Relaxed structures from a DFT study of Sn at the coincidence interface of Ir(111) with N-terminated TiN(111)

They can include metastable forms and reference structures, such as a clean host or a free molecule. Learned potentials proposed many of the starting structures, and made any amorphous part.

A periodic cell (Ir92N52SnTi39), relaxed in r2SCAN with the first 42 atoms held:
184
Lattice="10.8748 0 0 -5.4374 9.4178 0 0.0246 1.0838 21.7513" pbc="T T T"
Ti 7.55 0.943 17.796
Ti -0.409 1.743 17.827
Ti 2.505 2.425 17.762
Ti 5.468 3.04 17.786
Ti 0.479 4.67 17.812
Ti 3.389 5.272 17.8
Ti 1.255 7.512 17.805
Ti 4.16 8.182 17.803
Ti -3.866 8.955 17.81
Ti -0.899 9.644 17.826
Ti 8.428 3.881 17.874
Ti 6.262 5.952 17.871
Ti -1.74 6.808 17.893
N 5.825 1.366 18.747
N 0.884 2.955 18.691
N 3.794 3.553 18.684
N -2.586 10.158 18.69
N 8.801 2.199 18.814
N 6.695 4.219 18.769
N -1.159 5.136 18.775
N 1.765 5.807 18.752
N 4.616 6.474 18.802
N -3.465 7.292 18.777
N -0.461 7.974 18.8
N 5.375 9.483 18.754
N 2.506 8.688 18.97
Ir 9.23 3.09 20.644
Ir 5.172 5.687 20.643
Ir -1.414 7.909 20.645
Ir 1.109 3.146 20.675
Ir 3.842 3.274 20.67
Ir 6.533 3.368 20.664
Ir -0.319 5.431 20.665
Ir 2.393 5.567 20.666
Ir 1.184 7.924 20.712
Ir 3.858 7.929 20.713
Ir 6.763 7.881 20.669
Ir 2.51 10.25 20.707
Ir 5.287 10.157 20.667
Ir -2.848 10.258 20.674
Ir -0.138 10.369 20.663
Ir 7.953 5.562 20.823
Ir -0.235 1.309 1.109
Ir 2.489 1.339 1.097
Ir 7.887 1.319 1.103
Ir 5.183 1.368 1.105
Ir -1.606 3.647 1.146
Ir 1.107 3.661 1.106
Ir 3.822 3.705 1.109
Ir 6.525 3.72 1.142
Ir -0.204 6.026 1.105
Ir 2.483 6.029 1.134
Ir -2.898 6.064 1.144
Ir 5.219 6.075 1.103
Ir -4.261 8.397 1.106
Ir -1.561 8.41 1.111
Ir 1.123 8.407 1.134
Ir 3.865 8.393 1.13
Ir 6.563 0.548 3.315
Ir 9.278 0.543 3.322
Ir 1.119 0.555 3.317
Ir 3.834 0.553 3.325
Ir -0.247 2.9 3.318
Ir 2.472 2.907 3.328
Ir 5.207 2.897 3.334
Ir 7.919 2.892 3.334
Ir 1.129 5.265 3.316
Ir 3.857 5.273 3.324
Ir 6.577 5.256 3.326
Ir -0.219 7.62 3.347
Ir 2.497 7.616 3.322
Ir 5.218 7.618 3.311
Ir -1.589 5.25 3.36
Ir -2.951 7.613 3.35
Ir 1.119 2.124 5.543
Ir 3.83 2.114 5.527
Ir -0.223 4.484 5.542
Ir 2.49 4.491 5.516
Ir 5.233 4.477 5.516
Ir -1.589 6.829 5.537
Ir 6.573 6.816 5.55
Ir -2.967 9.176 5.543
Ir 5.194 9.179 5.549
Ir 6.547 2.114 5.559
Ir 9.277 2.113 5.556
Ir 7.938 4.461 5.57
Ir 1.134 6.839 5.558
Ir 3.857 6.825 5.558
Ir -0.252 9.188 5.554
Ir 2.48 9.185 5.558
Ir 3.875 3.713 7.645
Ir 2.438 1.331 7.717
Ir 1.155 3.738 7.708
Ir -0.253 1.339 7.773
Ir 7.901 1.314 7.772
Ir 5.135 1.36 7.771
Ir 6.567 3.646 7.788
Ir -1.55 3.658 7.782
Ir -2.932 6.006 7.77
Ir 5.227 5.97 7.767
Ir -0.219 6.076 7.766
Ir 2.525 6.078 7.771
Ir -4.357 8.372 7.771
Ir -1.649 8.406 7.777
Ir 1.102 8.437 7.775
Ir 3.855 8.4 7.768
Ir 3.561 0.571 9.943
Ir 6.366 0.735 9.934
Ir 8.165 2.701 9.946
Ir 0.047 2.924 9.939
Ir 6.702 5.053 9.937
Ir -1.486 5.209 9.933
Ir 1.217 5.444 9.925
Ir 5.08 7.321 9.941
Ir -3.063 7.523 9.94
Ir -0.296 7.719 9.929
Ir 2.49 7.897 9.931
Sn 2.928 3.23 9.965
Ir -4.663 9.788 9.957
N 5.907 1.416 11.776
N 8.758 2.16 11.776
N 0.82 2.907 11.84
N 6.665 4.405 11.815
N 4.632 6.559 11.756
N 2.561 8.676 11.764
N 5.444 9.467 11.774
N 2.99 0.733 11.871
N 3.737 3.613 11.867
N -1.29 5.088 11.91
N 1.66 5.725 11.858
N -3.312 7.28 11.899
N -0.376 7.933 11.902
Ti 1.275 1.195 12.747
Ti 4.274 1.914 12.728
Ti 7.112 2.697 12.717
Ti 4.988 4.886 12.705
Ti 2.926 6.988 12.714
Ti -0.862 3.359 12.755
Ti 7.919 5.588 12.816
Ti 0.013 6.236 12.793
Ti 5.856 7.774 12.767
Ti -2.029 8.457 12.783
Ti 0.906 9.162 12.771
Ti 3.772 9.913 12.798
Ti 2.069 4.077 12.876
N 7.538 0.956 14.082
N -0.426 1.702 14.088
N 2.503 2.408 14.118
N 5.454 3.129 14.085
N 8.358 3.861 14.113
N 0.405 4.592 14.135
N 3.365 5.322 14.088
N 6.272 6.043 14.112
N -1.676 6.767 14.149
N 1.275 7.481 14.109
N 4.192 8.213 14.076
N -3.769 8.942 14.114
N -0.82 9.654 14.108
Ti 5.88 1.402 15.279
Ti 8.747 2.16 15.299
Ti 0.796 2.898 15.291
Ti 3.795 3.62 15.272
Ti 6.693 4.332 15.309
Ti -1.251 5.077 15.329
Ti 1.718 5.819 15.31
Ti 4.611 6.543 15.284
Ti -3.361 7.256 15.328
Ti -0.396 7.955 15.324
Ti 2.534 8.681 15.295
Ti 5.405 9.442 15.295
Ti -2.515 10.151 15.275
N 4.188 1.916 16.447
N 1.241 1.212 16.458
N 7.118 2.638 16.492
N -0.842 3.387 16.493
N 2.111 4.111 16.452
N 5.029 4.819 16.475
N 7.94 5.556 16.527
N 0.016 6.291 16.502
N 2.936 7.01 16.509
N 5.837 7.735 16.495
N -2.095 8.446 16.488
N 0.848 9.168 16.505
N 3.757 9.899 16.508

A periodic cell (Ir92N52SnTi39), relaxed in r2SCAN with the first 42 atoms held:
184
Lattice="10.8748 0 0 -5.4374 9.4178 0 0.0246 1.0838 21.7513" pbc="T T T"
Ti 7.55 0.943 17.796
Ti -0.409 1.743 17.827
Ti 2.505 2.425 17.762
Ti 5.468 3.04 17.786
Ti 0.479 4.67 17.812
Ti 3.389 5.272 17.8
Ti 1.255 7.512 17.805
Ti 4.16 8.182 17.803
Ti -3.866 8.955 17.81
Ti -0.899 9.644 17.826
Ti 8.428 3.881 17.874
Ti 6.262 5.952 17.871
Ti -1.74 6.808 17.893
N 5.825 1.366 18.747
N 0.884 2.955 18.691
N 3.794 3.553 18.684
N -2.586 10.158 18.69
N 8.801 2.199 18.814
N 6.695 4.219 18.769
N -1.159 5.136 18.775
N 1.765 5.807 18.752
N 4.616 6.474 18.802
N -3.465 7.292 18.777
N -0.461 7.974 18.8
N 5.375 9.483 18.754
N 2.506 8.688 18.97
Ir 9.23 3.09 20.644
Ir 5.172 5.687 20.643
Ir -1.414 7.909 20.645
Ir 1.109 3.146 20.675
Ir 3.842 3.274 20.67
Ir 6.533 3.368 20.664
Ir -0.319 5.431 20.665
Ir 2.393 5.567 20.666
Ir 1.184 7.924 20.712
Ir 3.858 7.929 20.713
Ir 6.763 7.881 20.669
Ir 2.51 10.25 20.707
Ir 5.287 10.157 20.667
Ir -2.848 10.258 20.674
Ir -0.138 10.369 20.663
Ir 7.953 5.562 20.823
Ir -0.23 1.31 1.109
Ir 2.493 1.342 1.101
Ir 7.891 1.319 1.103
Ir 5.187 1.369 1.106
Ir -1.598 3.646 1.147
Ir 1.11 3.663 1.11
Ir 3.826 3.707 1.11
Ir 6.527 3.72 1.146
Ir -0.199 6.03 1.109
Ir 2.485 6.032 1.136
Ir 5.221 6.077 1.103
Ir -4.259 8.402 1.11
Ir -1.555 8.415 1.113
Ir 1.125 8.413 1.136
Ir 3.864 8.395 1.13
Ir -2.892 6.067 1.15
Ir 9.287 0.547 3.318
Ir 1.128 0.561 3.329
Ir 3.837 0.564 3.341
Ir 6.566 0.554 3.315
Ir -0.236 2.903 3.332
Ir 2.48 2.911 3.337
Ir 5.21 2.905 3.339
Ir 7.926 2.899 3.33
Ir 1.139 5.261 3.328
Ir 3.864 5.272 3.329
Ir 6.583 5.26 3.33
Ir -2.942 7.618 3.343
Ir 2.502 7.614 3.324
Ir 5.226 7.621 3.309
Ir -1.582 5.255 3.352
Ir -0.219 7.623 3.355
Ir 6.56 2.104 5.537
Ir 2.504 4.492 5.542
Ir 5.225 4.47 5.546
Ir -1.571 6.836 5.545
Ir 3.854 6.838 5.537
Ir 6.58 6.825 5.54
Ir 2.483 9.188 5.548
Ir 1.134 2.129 5.567
Ir 3.843 2.131 5.555
Ir 9.288 2.115 5.56
Ir -0.209 4.477 5.552
Ir 7.946 4.466 5.562
Ir 1.141 6.842 5.552
Ir -2.96 9.194 5.564
Ir -0.246 9.195 5.556
Ir 5.204 9.186 5.551
Ir 3.889 3.711 7.743
Ir -2.901 6.028 7.717
Ir 5.182 6.02 7.706
Ir -0.246 1.336 7.774
Ir 7.9 1.317 7.761
Ir 2.449 1.381 7.808
Ir 5.152 1.36 7.775
Ir 6.572 3.644 7.759
Ir -1.548 3.67 7.786
Ir 1.21 3.757 7.782
Ir -0.202 6.074 7.776
Ir 2.528 6.102 7.768
Ir -4.349 8.371 7.781
Ir -1.641 8.416 7.786
Ir 1.105 8.441 7.777
Ir 3.854 8.415 7.76
Ir 6.383 0.713 9.929
Ir 8.251 2.637 9.939
Ir 0.046 2.925 9.943
Ir 2.8 3.16 9.938
Sn 6.634 5.024 9.947
Ir -1.462 5.207 9.93
Ir 1.275 5.412 9.925
Ir 5.076 7.357 9.943
Ir -3.03 7.535 9.931
Ir -0.292 7.696 9.934
Ir 2.492 7.892 9.935
Ir 3.601 0.583 9.97
Ir -4.636 9.792 9.964
N 3.742 3.625 11.688
N 5.911 1.403 11.759
N 8.754 2.15 11.801
N 0.769 2.865 11.813
N 1.651 5.752 11.848
N 4.643 6.516 11.752
N 2.557 8.671 11.767
N 5.433 9.447 11.761
N 2.971 0.667 11.862
N 6.64 4.423 11.923
N -1.32 5.088 11.917
N -3.31 7.224 11.903
N -0.384 7.922 11.905
Ti 4.229 1.918 12.62
Ti 7.09 2.662 12.709
Ti 2.063 4.04 12.689
Ti 2.934 6.984 12.717
Ti 5.857 7.737 12.747
Ti 1.268 1.161 12.762
Ti -0.892 3.36 12.766
Ti 4.924 4.833 12.78
Ti -0.004 6.221 12.788
Ti -2.043 8.413 12.799
Ti 0.898 9.147 12.775
Ti 3.78 9.894 12.804
Ti 7.915 5.572 12.923
N 7.527 0.952 14.079
N -0.428 1.693 14.087
N 2.504 2.413 14.063
N 5.424 3.114 14.062
N 8.354 3.851 14.128
N 0.408 4.582 14.116
N 3.344 5.308 14.072
N 6.259 6.048 14.141
N 1.271 7.477 14.107
N 4.191 8.202 14.076
N -3.771 8.93 14.114
N -0.831 9.65 14.101
N -1.671 6.76 14.168
Ti 3.766 3.608 15.247
Ti 5.854 1.407 15.258
Ti 8.745 2.16 15.297
Ti 0.799 2.9 15.265
Ti 6.683 4.325 15.327
Ti 1.729 5.798 15.278
Ti 4.621 6.549 15.297
Ti -3.374 7.266 15.342
Ti -0.396 7.938 15.327
Ti 2.523 8.68 15.298
Ti 5.402 9.442 15.295
Ti -2.505 10.142 15.262
Ti -1.256 5.079 15.351
N 1.242 1.213 16.448
N 4.178 1.912 16.438
N 2.103 4.104 16.442
N 7.108 2.631 16.491
N -0.838 3.382 16.489
N 5.017 4.813 16.471
N 7.938 5.547 16.535
N 0.016 6.288 16.502
N 2.928 7.005 16.503
N 5.83 7.733 16.505
N -2.095 8.452 16.489
N 0.847 9.166 16.5
N 3.754 9.894 16.508

A periodic cell (Ir92N52SnTi39), relaxed in r2SCAN with the first 42 atoms held:
184
Lattice="10.8748 0 0 -5.4374 9.4178 0 0.0246 1.0838 21.7513" pbc="T T T"
Ti 7.55 0.943 17.796
Ti -0.409 1.743 17.827
Ti 2.505 2.425 17.762
Ti 5.468 3.04 17.786
Ti 0.479 4.67 17.812
Ti 3.389 5.272 17.8
Ti 1.255 7.512 17.805
Ti 4.16 8.182 17.803
Ti -3.866 8.955 17.81
Ti -0.899 9.644 17.826
Ti 8.428 3.881 17.874
Ti 6.262 5.952 17.871
Ti -1.74 6.808 17.893
N 5.825 1.366 18.747
N 0.884 2.955 18.691
N 3.794 3.553 18.684
N -2.586 10.158 18.69
N 8.801 2.199 18.814
N 6.695 4.219 18.769
N -1.159 5.136 18.775
N 1.765 5.807 18.752
N 4.616 6.474 18.802
N -3.465 7.292 18.777
N -0.461 7.974 18.8
N 5.375 9.483 18.754
N 2.506 8.688 18.97
Ir 9.23 3.09 20.644
Ir 5.172 5.687 20.643
Ir -1.414 7.909 20.645
Ir 1.109 3.146 20.675
Ir 3.842 3.274 20.67
Ir 6.533 3.368 20.664
Ir -0.319 5.431 20.665
Ir 2.393 5.567 20.666
Ir 1.184 7.924 20.712
Ir 3.858 7.929 20.713
Ir 6.763 7.881 20.669
Ir 2.51 10.25 20.707
Ir 5.287 10.157 20.667
Ir -2.848 10.258 20.674
Ir -0.138 10.369 20.663
Ir 7.953 5.562 20.823
Ir -0.227 1.31 1.109
Ir 2.496 1.342 1.1
Ir 7.893 1.322 1.103
Ir 5.192 1.375 1.105
Ir -1.598 3.645 1.145
Ir 1.113 3.663 1.108
Ir 3.831 3.708 1.108
Ir 6.529 3.722 1.142
Ir -0.195 6.029 1.107
Ir 2.49 6.032 1.135
Ir -2.889 6.066 1.147
Ir 5.224 6.076 1.102
Ir -4.256 8.402 1.105
Ir -1.553 8.416 1.112
Ir 1.129 8.411 1.135
Ir 3.87 8.396 1.13
Ir 6.572 0.55 3.316
Ir 9.291 0.548 3.317
Ir 1.133 0.565 3.324
Ir 3.846 0.564 3.337
Ir -0.23 2.909 3.322
Ir 2.491 2.919 3.324
Ir 5.221 2.901 3.345
Ir 7.933 2.897 3.338
Ir 1.144 5.268 3.328
Ir 3.87 5.276 3.33
Ir 6.587 5.264 3.327
Ir -2.937 7.62 3.338
Ir -0.21 7.626 3.349
Ir 2.506 7.619 3.322
Ir 5.228 7.623 3.307
Ir -1.578 5.259 3.351
Ir 1.154 2.141 5.539
Ir 3.859 2.139 5.545
Ir 9.289 2.125 5.54
Ir -0.203 4.489 5.548
Ir 2.513 4.502 5.534
Ir 5.23 4.465 5.538
Ir -1.572 6.84 5.543
Ir 6.581 6.808 5.52
Ir -2.95 9.197 5.548
Ir 6.568 2.118 5.559
Ir 7.953 4.469 5.557
Ir 1.149 6.849 5.557
Ir 3.873 6.834 5.556
Ir -0.233 9.196 5.557
Ir 2.499 9.193 5.558
Ir 5.212 9.189 5.55
Ir -0.222 1.373 7.71
Ir 2.5 1.405 7.74
Ir 3.901 3.722 7.746
Ir 5.248 5.978 7.746
Ir -4.316 8.353 7.701
Ir 7.932 1.319 7.772
Ir 5.172 1.37 7.791
Ir -1.536 3.673 7.769
Ir 6.597 3.65 7.785
Ir 1.213 3.758 7.764
Ir -2.92 6.021 7.756
Ir -0.202 6.088 7.767
Ir 2.544 6.101 7.774
Ir -1.634 8.429 7.782
Ir 3.883 8.407 7.782
Ir 1.122 8.452 7.778
Ir 6.416 0.72 9.93
Ir 8.195 2.7 9.95
Ir 0.026 2.986 9.929
Ir 2.755 3.149 9.919
Ir 6.71 5.051 9.93
Ir -1.499 5.221 9.934
Ir 1.236 5.435 9.929
Ir -3.04 7.502 9.928
Ir -0.3 7.731 9.931
Ir 2.488 7.875 9.936
Ir 3.537 0.573 9.969
Ir 5.022 7.209 9.963
Sn -4.751 9.753 9.97
N 5.896 1.396 11.749
N 3.705 3.596 11.666
N 8.749 2.143 11.792
N 0.768 2.809 11.822
N 6.645 4.397 11.802
N 1.63 5.751 11.85
N 4.605 6.532 11.786
N 2.554 8.667 11.776
N 2.883 0.692 11.878
N -1.308 5.079 11.913
N -3.348 7.274 11.895
N -0.401 7.924 11.904
N 5.43 9.445 11.915
Ti 4.212 1.897 12.604
Ti 7.079 2.683 12.696
Ti 2.045 4.033 12.681
Ti 4.924 4.813 12.66
Ti 2.902 6.979 12.743
Ti -0.88 3.35 12.771
Ti 7.893 5.573 12.811
Ti -0.018 6.23 12.809
Ti 5.829 7.727 12.8
Ti -2.061 8.437 12.786
Ti 0.88 9.149 12.768
Ti 3.745 9.902 12.821
Ti 1.251 1.19 12.962
N 5.42 3.118 14.039
N 7.511 0.948 14.085
N -0.454 1.7 14.12
N 2.502 2.422 14.081
N 8.337 3.858 14.111
N 0.398 4.577 14.116
N 3.347 5.296 14.061
N 6.257 6.027 14.119
N 1.258 7.474 14.108
N 4.17 8.196 14.104
N -3.775 8.916 14.148
N -0.841 9.652 14.093
N -1.69 6.755 14.15
Ti 3.755 3.597 15.216
Ti 5.858 1.406 15.258
Ti 8.742 2.157 15.298
Ti 0.786 2.92 15.299
Ti 6.672 4.338 15.298
Ti -1.281 5.079 15.334
Ti 1.706 5.795 15.285
Ti 4.608 6.521 15.298
Ti -3.369 7.267 15.328
Ti -0.398 7.942 15.322
Ti 2.511 8.668 15.305
Ti 5.386 9.431 15.328
Ti -2.5 10.131 15.292
N 4.182 1.915 16.441
N 2.103 4.107 16.445
N 1.237 1.213 16.463
N 7.097 2.632 16.483
N -0.852 3.39 16.494
N 5.02 4.814 16.465
N 7.933 5.541 16.527
N 0.01 6.285 16.498
N 2.925 6.996 16.503
N 5.825 7.721 16.504
N -2.097 8.444 16.495
N 0.837 9.166 16.502
N 3.743 9.896 16.518

A periodic cell (Ir92N52SnTi39), relaxed in r2SCAN with the first 42 atoms held:
184
Lattice="10.8748 0 0 -5.4374 9.4178 0 0.0246 1.0838 21.7513" pbc="T T T"
Ti 7.55 0.943 17.796
Ti -0.409 1.743 17.827
Ti 2.505 2.425 17.762
Ti 5.468 3.04 17.786
Ti 0.479 4.67 17.812
Ti 3.389 5.272 17.8
Ti 1.255 7.512 17.805
Ti 4.16 8.182 17.803
Ti -3.866 8.955 17.81
Ti -0.899 9.644 17.826
Ti 8.428 3.881 17.874
Ti 6.262 5.952 17.871
Ti -1.74 6.808 17.893
N 5.825 1.366 18.747
N 0.884 2.955 18.691
N 3.794 3.553 18.684
N -2.586 10.158 18.69
N 8.801 2.199 18.814
N 6.695 4.219 18.769
N -1.159 5.136 18.775
N 1.765 5.807 18.752
N 4.616 6.474 18.802
N -3.465 7.292 18.777
N -0.461 7.974 18.8
N 5.375 9.483 18.754
N 2.506 8.688 18.97
Ir 9.23 3.09 20.644
Ir 5.172 5.687 20.643
Ir -1.414 7.909 20.645
Ir 1.109 3.146 20.675
Ir 3.842 3.274 20.67
Ir 6.533 3.368 20.664
Ir -0.319 5.431 20.665
Ir 2.393 5.567 20.666
Ir 1.184 7.924 20.712
Ir 3.858 7.929 20.713
Ir 6.763 7.881 20.669
Ir 2.51 10.25 20.707
Ir 5.287 10.157 20.667
Ir -2.848 10.258 20.674
Ir -0.138 10.369 20.663
Ir 7.953 5.562 20.823
Ir -0.227 1.308 1.109
Ir 2.494 1.337 1.098
Ir 7.892 1.318 1.104
Ir 5.185 1.369 1.106
Ir -1.598 3.642 1.144
Ir 1.11 3.657 1.11
Ir 3.825 3.702 1.11
Ir 6.526 3.716 1.146
Ir -0.197 6.024 1.106
Ir 2.487 6.028 1.136
Ir -2.892 6.066 1.149
Ir 5.22 6.074 1.103
Ir -4.259 8.401 1.108
Ir -1.557 8.415 1.11
Ir 1.127 8.406 1.135
Ir 3.867 8.393 1.131
Ir 6.57 0.549 3.311
Ir 9.285 0.546 3.318
Ir 1.123 0.557 3.332
Ir 3.84 0.56 3.343
Ir -0.24 2.902 3.331
Ir 2.477 2.911 3.337
Ir 5.215 2.901 3.342
Ir 7.926 2.898 3.335
Ir 1.137 5.261 3.327
Ir 3.867 5.266 3.325
Ir 6.584 5.257 3.327
Ir -2.945 7.611 3.345
Ir -0.219 7.62 3.338
Ir 2.503 7.613 3.322
Ir 5.225 7.614 3.308
Ir -1.586 5.253 3.355
Ir 2.502 4.478 5.531
Ir 5.223 4.462 5.545
Ir -1.577 6.834 5.546
Ir 1.135 6.842 5.542
Ir 3.864 6.815 5.543
Ir 6.582 6.818 5.548
Ir -2.957 9.192 5.548
Ir -0.253 9.202 5.528
Ir 5.214 9.183 5.536
Ir 1.132 2.122 5.566
Ir 3.837 2.131 5.552
Ir 6.56 2.114 5.554
Ir 9.288 2.11 5.558
Ir -0.212 4.474 5.553
Ir 7.947 4.464 5.569
Ir 2.492 9.184 5.56
Ir 2.522 6.041 7.699
Ir 1.089 8.447 7.727
Ir 3.886 8.378 7.72
Ir -0.254 1.329 7.772
Ir 7.909 1.306 7.786
Ir 2.442 1.368 7.81
Ir 5.158 1.352 7.754
Ir 6.584 3.646 7.782
Ir -1.547 3.658 7.773
Ir 1.199 3.738 7.791
Ir 3.891 3.693 7.751
Ir -2.918 6.013 7.764
Ir 5.23 5.965 7.767
Ir -0.197 6.072 7.771
Ir -4.339 8.372 7.773
Ir -1.631 8.414 7.767
Ir 6.335 0.805 9.94
Ir 0.014 2.907 9.943
Ir 2.76 3.137 9.929
Ir 6.71 5.047 9.93
Ir -1.484 5.221 9.935
Ir 1.237 5.417 9.928
Ir 5.178 7.321 9.94
Ir -3.027 7.535 9.939
Ir -0.317 7.713 9.923
Ir 3.598 0.564 9.972
Ir 8.17 2.715 9.95
Sn 2.516 7.884 9.957
Ir -4.652 9.791 9.961
N 3.726 3.624 11.658
N 5.905 1.423 11.787
N 8.748 2.16 11.791
N 0.766 2.878 11.808
N 6.664 4.411 11.807
N 4.572 6.597 11.754
N 5.428 9.459 11.773
N 2.981 0.683 11.867
N -1.292 5.098 11.912
N 1.698 5.809 11.853
N -3.316 7.28 11.898
N -0.361 7.942 11.903
N 2.55 8.679 11.892
Ti 4.227 1.949 12.631
Ti 4.943 4.87 12.614
Ti 1.275 1.177 12.748
Ti 7.095 2.711 12.723
Ti 2.062 4.073 12.666
Ti -0.884 3.374 12.778
Ti 7.908 5.592 12.82
Ti 0.02 6.243 12.78
Ti 5.841 7.757 12.775
Ti -2.028 8.434 12.804
Ti 0.883 9.18 12.807
Ti 3.774 9.924 12.807
Ti 2.947 6.99 12.933
N 7.533 0.969 14.104
N -0.425 1.709 14.093
N 2.504 2.426 14.058
N 5.432 3.136 14.051
N 8.352 3.867 14.111
N 0.417 4.594 14.11
N 3.371 5.297 14.067
N 6.266 6.049 14.108
N 1.26 7.487 14.136
N 4.203 8.224 14.109
N -3.763 8.943 14.115
N -0.826 9.665 14.108
N -1.674 6.765 14.152
Ti 3.778 3.647 15.211
Ti 5.856 1.418 15.276
Ti 8.745 2.172 15.308
Ti 0.811 2.908 15.261
Ti 6.685 4.345 15.294
Ti -1.268 5.084 15.329
Ti 1.705 5.801 15.31
Ti 4.635 6.538 15.311
Ti -3.357 7.27 15.329
Ti -0.378 7.945 15.327
Ti 2.531 8.689 15.327
Ti 5.404 9.443 15.295
Ti -2.495 10.148 15.265
N 1.247 1.224 16.448
N 4.185 1.917 16.436
N 2.109 4.104 16.444
N 7.11 2.643 16.488
N -0.837 3.391 16.484
N 5.025 4.816 16.47
N 7.941 5.555 16.526
N 0.014 6.287 16.506
N 2.935 7.002 16.513
N 5.842 7.734 16.503
N -2.101 8.456 16.488
N 0.843 9.176 16.509
N 3.76 9.907 16.516

A periodic cell (Ir92N52SnTi39), relaxed in r2SCAN with the first 42 atoms held:
184
Lattice="10.8748 0 0 -5.4374 9.4178 0 0.0246 1.0838 21.7513" pbc="T T T"
Ti 7.55 0.943 17.796
Ti -0.409 1.743 17.827
Ti 2.505 2.425 17.762
Ti 5.468 3.04 17.786
Ti 0.479 4.67 17.812
Ti 3.389 5.272 17.8
Ti 1.255 7.512 17.805
Ti 4.16 8.182 17.803
Ti -3.866 8.955 17.81
Ti -0.899 9.644 17.826
Ti 8.428 3.881 17.874
Ti 6.262 5.952 17.871
Ti -1.74 6.808 17.893
N 5.825 1.366 18.747
N 0.884 2.955 18.691
N 3.794 3.553 18.684
N -2.586 10.158 18.69
N 8.801 2.199 18.814
N 6.695 4.219 18.769
N -1.159 5.136 18.775
N 1.765 5.807 18.752
N 4.616 6.474 18.802
N -3.465 7.292 18.777
N -0.461 7.974 18.8
N 5.375 9.483 18.754
N 2.506 8.688 18.97
Ir 9.23 3.09 20.644
Ir 5.172 5.687 20.643
Ir -1.414 7.909 20.645
Ir 1.109 3.146 20.675
Ir 3.842 3.274 20.67
Ir 6.533 3.368 20.664
Ir -0.319 5.431 20.665
Ir 2.393 5.567 20.666
Ir 1.184 7.924 20.712
Ir 3.858 7.929 20.713
Ir 6.763 7.881 20.669
Ir 2.51 10.25 20.707
Ir 5.287 10.157 20.667
Ir -2.848 10.258 20.674
Ir -0.138 10.369 20.663
Ir 7.953 5.562 20.823
Ir -0.231 1.31 1.109
Ir 2.495 1.342 1.099
Ir 7.889 1.32 1.103
Ir 5.186 1.376 1.104
Ir -1.6 3.644 1.143
Ir 1.109 3.661 1.109
Ir 3.824 3.705 1.109
Ir 6.523 3.717 1.143
Ir -0.198 6.028 1.106
Ir 2.485 6.03 1.136
Ir 5.219 6.077 1.103
Ir -4.26 8.403 1.106
Ir -1.557 8.418 1.113
Ir 1.123 8.411 1.134
Ir 3.866 8.395 1.129
Ir -2.891 6.067 1.15
Ir 6.566 0.549 3.315
Ir 9.284 0.55 3.314
Ir 1.126 0.564 3.321
Ir 3.834 0.565 3.345
Ir -0.239 2.906 3.33
Ir 2.475 2.914 3.333
Ir 5.21 2.908 3.345
Ir 7.924 2.899 3.33
Ir 1.136 5.263 3.332
Ir 3.86 5.273 3.328
Ir 6.583 5.262 3.319
Ir -2.942 7.618 3.337
Ir -0.218 7.621 3.345
Ir 2.5 7.614 3.316
Ir 5.223 7.62 3.313
Ir -1.585 5.256 3.354
Ir 6.555 2.118 5.547
Ir 2.501 4.496 5.55
Ir 5.219 4.46 5.528
Ir -1.58 6.837 5.545
Ir 6.581 6.831 5.531
Ir -2.956 9.202 5.546
Ir -0.254 9.201 5.541
Ir 2.469 9.195 5.535
Ir 5.198 9.189 5.54
Ir 1.129 2.133 5.565
Ir 3.833 2.139 5.552
Ir 9.285 2.119 5.554
Ir -0.212 4.482 5.554
Ir 7.943 4.469 5.562
Ir 1.138 6.844 5.554
Ir 3.862 6.828 5.556
Ir 5.254 5.975 7.72
Ir -4.321 8.411 7.711
Ir 3.825 8.428 7.702
Ir -0.252 1.332 7.78
Ir 7.902 1.322 7.766
Ir 2.447 1.386 7.809
Ir 5.152 1.37 7.766
Ir -1.553 3.663 7.77
Ir 3.883 3.714 7.753
Ir 6.574 3.653 7.766
Ir 1.198 3.752 7.787
Ir -2.925 6.021 7.763
Ir -0.205 6.079 7.771
Ir 2.538 6.104 7.782
Ir -1.64 8.418 7.774
Ir 1.097 8.45 7.757
Ir 6.365 0.74 9.925
Ir 8.171 2.688 9.949
Ir 0.005 2.915 9.937
Ir 2.763 3.148 9.935
Ir 6.745 5.006 9.907
Ir -1.487 5.216 9.935
Ir 1.226 5.407 9.934
Ir -3.048 7.518 9.93
Ir -0.3 7.722 9.931
Ir 2.411 7.89 9.921
Ir 3.587 0.568 9.968
Sn 5.001 7.283 9.982
Ir -4.612 9.793 9.957
N 3.724 3.608 11.672
N 5.909 1.397 11.762
N 8.755 2.14 11.784
N 0.763 2.853 11.803
N 6.646 4.404 11.8
N 2.57 8.645 11.773
N 5.458 9.387 11.783
N 2.962 0.661 11.862
N -1.304 5.079 11.911
N 1.647 5.749 11.854
N 4.647 6.552 11.93
N -3.363 7.28 11.903
N -0.38 7.919 11.906
Ti 4.229 1.898 12.619
Ti 7.097 2.683 12.7
Ti 2.053 4.029 12.694
Ti 4.932 4.783 12.693
Ti 1.256 1.155 12.754
Ti -0.889 3.348 12.78
Ti 7.887 5.577 12.797
Ti -0.009 6.217 12.8
Ti 2.916 6.97 12.755
Ti -2.043 8.408 12.793
Ti 0.903 9.147 12.767
Ti 3.788 9.884 12.784
Ti 5.86 7.737 12.961
N 5.426 3.123 14.045
N 7.53 0.952 14.079
N -0.431 1.685 14.085
N 2.501 2.41 14.063
N 8.349 3.852 14.109
N 0.407 4.576 14.113
N 3.352 5.286 14.079
N 6.288 6.028 14.147
N 1.27 7.476 14.116
N 4.174 8.217 14.116
N -3.76 8.939 14.14
N -0.823 9.649 14.095
N -1.678 6.755 14.153
Ti 3.771 3.605 15.231
Ti 5.857 1.411 15.261
Ti 8.737 2.157 15.297
Ti 0.799 2.902 15.267
Ti 6.689 4.349 15.298
Ti -1.263 5.073 15.329
Ti 1.713 5.791 15.289
Ti 4.616 6.532 15.322
Ti -0.381 7.951 15.325
Ti 2.536 8.676 15.302
Ti 5.398 9.455 15.323
Ti -2.513 10.134 15.262
Ti -3.342 7.252 15.356
N 4.186 1.917 16.436
N 2.105 4.1 16.441
N 1.246 1.218 16.457
N 7.108 2.63 16.484
N -0.843 3.384 16.485
N 5.019 4.808 16.471
N 7.943 5.544 16.534
N 0.017 6.284 16.497
N 2.929 6.998 16.509
N 5.834 7.727 16.509
N -2.09 8.449 16.494
N 0.84 9.168 16.501
N 3.751 9.902 16.516
